r2SCAN+rVV10 run on Nd₂CoSb₄ in #115 (remark: 4f moments left out) finished: magnetic moment = 0.00 μ_B/atom
r2SCAN meta-GGA run on NiPdSi2 in Pmn21 finished: magnetic moment = 0.00 μ_B/atom